| formula | symmetry | system | theory | remark | substitution energy E_sub [eV] |
|---|---|---|---|---|---|
| Mg14YSn | Amm2 | Cd replacing Mg (site 4 of 7), 1/42 substitution | r2SCAN | - | -0.33 |
| Ba2Bi | I4/mmm | Pb replacing Bi, 1/10 substitution | r2SCAN | - | 0.89 |
| Au2Cu3Zn3 | Pmmm | Cd replacing Cu (next to 4 Au, 4 Cu and 4 Zn), 1/12 substitution | PBEsol | - | 0.26 |
| CaZn2Ga3 | P6/mmm | In substituting for Zn, 1 in 12 | HSE06 | - | 0.67 |
| Sr2MgAg | Fm-3m | Cd replacing Mg, 1/8 substitution | r2SCAN+SOC | - | -0.77 |
| ZnAlNO | Pmc2_1 | As replacing O, 1/8 substitution | BEEF-vdW | doubtful: it includes the strain energy of another functional's geometry | 7.12 |
| hexagonal WSi2 | P6222 | Y substituting for W, 1 in 9 | PET-MAD-S 1.6 (machine-learned potential) | - | 1.50 |
| V8Ru | I4/mmm | Cr substituting for V (next to 2 Ru and 6 V), 1 in 24 | r2SCAN | - | 0.41 |
| rock-salt TaC | Fm-3m | Ge substituting for C, 1 in 27 | PBEsol | - | 4.10 |
| Pt2PdAl | P4/mbm | Zn substituting for Al, 1 in 8 | r2SCAN+SOC | - | 1.24 |
| FeCoNiAl | F-43m | Mn substituting for Co, 1 in 8 | PBEsol | - | 0.49 |
| Ti | P6/mmm | As substituting for Ti (11-fold site), 1 in 36 | r2SCAN | - | -1.52 |